DFT results

LDA gives rhombohedral Bi2Se3 (space group R-3m) (remark: doubtful: the gap is so narrow that the bands may be crossed or inverted) a calculated band gap of 0.0 eV. As measured, Bi2Se3 (R-3m) has a band gap of 0.27 eV (tetradymite, 298 K).
r2SCAN gives the indium aluminum nitride InAl2N3 (space group Cmc2_1) (+0.75% uniaxial strain along [001]) a volume of 12 Å³/atom.
PBEsol predicts that ordered Cd0.75Zn0.25Se (space group P3m1) (+4.5% uniaxial strain along [11-20]) has a lattice constant a of 4.186 Å, a lattice constant c of 13.72 Å, a density of 5.552 g/cm³, a mean distance to the nearest neighbour of 2.557 Å, a shortest distance from Cd to its first shell of neighbours of 2.611 Å and a longest distance from Cd to its first shell of neighbours of 2.634 Å.
LDA gives the lead gallium oxide PbGa2O4 (space group Cc) (-1.5% biaxial strain in the (001) plane) (remark: doubtful) a hole mass (harmonic mean over directions) of 2.044 m_e.
MACE-MPA-0 (machine-learned potential) predicts that the aluminum tantalum oxide Al3TaO7 (space group C222_1) (remark: without LO-TO splitting) has a top optical phonon of 972 cm-1.
PBEsol+D3(BJ) gives ordered Ga0.5Al0.5N (space group Cm) (+1% uniaxial strain along [010]) a hole mass (harmonic mean over directions) of 0.594 m_e.
SCAN predicts that a sheet of GaSe has an electron affinity of 3.6 eV.
LDA predicts that the scandium cadmium indium oxide ScCdInO4 (space group R3m) has a lowest optical phonon at the zone centre (negative if imaginary) of 56.93 cm⁻¹.
PBEsol predicts that the tin silicide Sn7Si5 (space group C2) has a lowest optical phonon at the zone centre (negative if imaginary) of 45.51 cm⁻¹.
EAM (force field) gives PdPb4 intermetallic (space group Ccce) (-0.5% uniaxial strain along [010]) a volume of 29 Å³/atom.
PBEsol predicts that In3La intermetallic (space group Pm-3m) (remark: doubtful) has a mean Fermi velocity of 5.487 10⁵ m/s.
PBEsol predicts that Ti2AlN (space group P63/mmc) (-1% biaxial strain in the (10-10) plane) has a volume of 13 Å³/atom.
PBE gives Fe2Pt3Ni3 intermetallic (space group P4mm) a net moment of 1.1 μB/atom.
PBE+D3(BJ) predicts that SbB5N6 (space group R32) has a volume of 10 Å³/atom.
PW91 gives ordered GeS0.5Te0.5 (space group Pm) a calculated band gap of 0.4 eV.
CHGNet 0.3.0 (machine-learned potential) predicts that the barium iron niobium oxide Ba2FeNbO6 (space group P4/mmm) has a volume of 14 Å³/atom.